According to PBEsol, Mn7NiN2 (P4/mmm) (remark: doubtful) has a ΔEf of -0.20 eV/atom.